DFT results

- NbAlW$_{10}$ in P-1, no. 2: PBEsol B$_{0}$ 285 GPa
- CaRuN in P4$_{2}$/mmc, no. 131: PET-OMAD-S (machine-learned potential) E$_{form}$ -0.49 eV atom⁻¹
- moissanite-6H (SiC): PET-OMat-S (machine-learned potential) lowest zone-center optical phonon frequency (negative if imaginary) 140.3 1/cm
- Cs$_{3}$TlF$_{4}$ in R3m, no. 160, +2% biaxial strain in the (0001) plane: PET-MAD-S 1.6 (machine-learned potential) elastic strain energy 1.843 meV per atom, avg. in-plane stress (+ = tension) 0.551 GPa
- In$_{4}$GeS$_{3}$ in I4/mmm, no. 139, +2% uniaxial strain along [100], other dimensions held: PET-OMat-S (machine-learned potential) (remark: without LO-TO splitting) ω$_{max}$(Γ) 193 1/cm
- Cu3Au-type Pt$_{3}$Cd, +0.8% biaxial strain in the (001) plane: LDA lowest zone-center optical phonon frequency (negative if imaginary) 115.3 1/cm
- Cs$_{2}$AgAlCl$_{6}$ in Fm-3m, no. 225, on the lattice of Cs2KAlCl6: HSE06 calculated direct band gap 3.705 eV
- Hg2Mg3S3Te2 in R3m: r2SCAN+D3(BJ)-ATM E$_{form}$ -0.91 eV atom⁻¹
- In$_{2}$Al$_{2}$Te$_{5}$S in Cm, no. 8: HSE06+D3(BJ) (remark: doubtful: the cell and its end members may not have kept one structure) InAlS$_{3}$–InAlTe$_{3}$ mixing energy (C2/m endmembers as reference) 19.73 meV per atom
- BSi$_{2}$As in I-42d, no. 122, +1.5% biaxial strain in the (001) plane: r2SCAN (remark: without LO-TO splitting) ω$_{max}$(Γ) 734 1/cm
- HfTaNbC$_{3}$ in P-3m1, no. 164: LDA calculated bandgap 0.00 eV
- CdSnTe$_{2}$ in R-3m, no. 166: BEEF-vdW DOS within ~0.2 eV of E$_{F}$ 0.172 states/eV per atom
- Sr$_{2}$Ga$_{3}$Al$_{5}$ in P-4m2, no. 115: WC DOS within ~0.2 eV of E$_{F}$ 0.250 states/eV per atom
- In$_{6}$Si$_{5}$ in R-3c, no. 167: PBEsol E$_{form}$ 0.25 eV atom⁻¹
- Sc$_{2}$In$_{2}$GaN$_{5}$ in R-3m, no. 166: r2SCAN length of lattice vector a 3.208 Å, cell parameter along the c axis 38.60 Å, theoretical density 6.653 g cm⁻³, mean nearest-neighbour distance 2.243 Å
- TiNiGa in P-62m, no. 189: r2SCAN+SOC DOS within ~0.2 eV of E$_{F}$ 0.570 states/eV per atom